DFT results

rev-vdW-DF2 predicts that AlHF$_{2}$(ads) → AlHF(ads) + F(ads) on CoAl(110) with mixed Al/Co termination has an Al–F distance in the transition state, breaking bond of 2.74 Å, a transition-state imaginary-mode wavenumber with immobile slab atoms, sign dropped of 119 cm⁻¹, a transition-state net Bader charge of the adsorbate of -0.23 e and a zero-point energy contribution to the forward activation barrier of -0.03 eV. rev-vdW-DF2 gives *AlHF$_{2}$ → *AlHF + *F on Al$_{3}$Ta(110) (Al-terminated) an Al–F distance in the transition state, breaking bond of 2.63 Å, a transition-state imaginary-mode wavenumber with immobile slab atoms, sign dropped of 110 cm⁻¹, a transition-state net Bader charge of the adsorbate of -1.19 e and a zero-point energy contribution to the forward activation barrier of -0.03 eV. rev-vdW-DF2 gives Al(CH$_{3}$)F$_{2}$(ads) → Al(CH$_{3}$)F(ads) + F(ads) on the Mo(321) surface an Al–F distance in the transition state, breaking bond of 2.64 Å, a transition-state imaginary-mode wavenumber with immobile slab atoms, sign dropped of 100 cm⁻¹, a transition-state net Bader charge of the adsorbate of -0.56 e and a zero-point energy contribution to the forward activation barrier of -0.02 eV.